First-principles data

Within DFT (r2SCAN), double perovskite Sr2LuIrO6 is found to have a lattice vibrational free energy at 50 K of 54 meV per atom, a lattice vibrational free energy at 100 K of 52 meV per atom, a lattice vibrational free energy at 200 K of 39 meV per atom, a lattice vibrational free energy at 298 K of 18 meV per atom, a lattice vibrational free energy at 600 K of -84 meV per atom and a lattice vibrational free energy at 1000 K of -277 meV per atom.
Within HSE06 with spin–orbit coupling, holes in alpha-quartz SiO2 (P3221, No. 154) is found to have an absolute Seebeck coefficient S(T = 900 K) at doping level N = 1e+18 cm⁻³ of 879 μV K⁻¹, an absolute Seebeck coefficient S(T = 900 K) at doping level N = 1e+19 cm⁻³ of 681 μV K⁻¹, an absolute Seebeck coefficient S(T = 900 K) at doping level N = 1e+20 cm⁻³ of 482 μV K⁻¹ and an absolute Seebeck coefficient S(T = 900 K) at doping level N = 1e+21 cm⁻³ of 283 μV K⁻¹.